Simulation summary

zinc-blende ZnS [F-43m], +0.8% biaxial strain in the (001) plane by GGA-PBEsol (remark: doubtful) → average in-plane normal stress (+ tensile, − compressive) 0.518 GPa
zinc telluride (ZnTe), +1% (001) biaxial strain, out-of-plane dimension fixed by GGA-PBEsol (remark: doubtful) → average in-plane normal stress (+ tensile, − compressive) 1.030 GPa